Simulation summary

Pb6CdSTe6 in R3m, -1% biaxial strain in the (0001) plane; PET-MAD-S 1.6 (machine-learned potential); energy relative to the unstrained cell 1.154 meV/atom; mean in-plane stress, positive in tension -0.583 GPa